{"formula": "diamond (C)", "case": "palladium at a substitutional site, charge -1, spin 3/2, about Td symmetry, nucleus: C with 3 C at 1.49 Å and 1 Pd at 1.87 Å, 1.87 Å from the atom with the most spin, mean of 4 alike", "xc": "HSE06", "principal ¹³C hyperfine value (smallest in size) [MHz]": 0.47, "principal ¹³C hyperfine value (middle in size) [MHz]": 0.47, "principal ¹³C hyperfine value (largest in size) [MHz]": 39.9, "core-polarization part of the isotropic ¹³C hyperfine coupling [MHz]": -16.4}